Computed values

## Mo₁₅Co (Pm-3m), ε_[111] = -0.75%, uniaxial
GGA-PBEsol results
density of states within about 0.4 eV of the Fermi energy: 0.798 states/eV per atom
spin polarization near the Fermi level: -3.70 %
largest local spin magnetic moment μ_spin: 1.219 Bohr magnetons
energy difference ΔE with respect to the unstrained lattice: 0.832 meV per atom
axial stress under uniaxial loading (tensile positive): -2.223 GPa

## Sc₃Fe₂Co₆Ni (R-3m)
GGA-PBEsol results
remark: doubtful
density of states within about 0.4 eV of the Fermi energy: 1.269 states/eV per atom

## Nb₃MoAl₄ (Amm2)
vdW-DF2 results
density of states within about 0.4 eV of the Fermi energy: 0.723 states/eV per atom

## Sn9Si2C (P3m1)
MS-PBEl results
density of states within about 0.4 eV of the Fermi energy: 0.202 states/eV per atom

## GaBiSe2 (P-1), on the lattice of GaBiS2
BEEF-vdW results
density of states within about 0.4 eV of the Fermi energy: 0.135 states/eV per atom

## Fe3Si (Fm-3m), no spin
rev-vdW-DF2 results
density of states within about 0.4 eV of the Fermi energy: 2.259 states/eV per atom

## MnFe2Ni2Ir7 (Cmm2)
GGA-PBEsol results
density of states within about 0.4 eV of the Fermi energy: 1.145 states/eV per atom
spin polarization near the Fermi level: 2.93 %
largest local spin magnetic moment μ_spin: 2.361 Bohr magnetons

## Ge₆Si₅C₃ (Cm), at p = 4 GPa
GFN1-xTB (tight binding) results
density of states within about 0.4 eV of the Fermi energy: 0.091 states/eV per atom

## Pt₄AuNi₅ (P4/mmm), non-spin-polarized
optB86b-vdW results
density of states within about 0.4 eV of the Fermi energy: 1.704 states/eV per atom

## CsRbAg₂Br₆ (I-4m2)
TM results
density of states within about 0.4 eV of the Fermi energy: 0.254 states/eV per atom

## Hf₃TiBi₂As₂ (P-3m1), P-3m1 atomic arrangement with 0% mixed pairs
WC results
density of states within about 0.4 eV of the Fermi energy: 0.372 states/eV per atom

## MgCu₅S₃Te₃ (P3m1)
r²SCAN results
density of states within about 0.4 eV of the Fermi energy: 0.686 states/eV per atom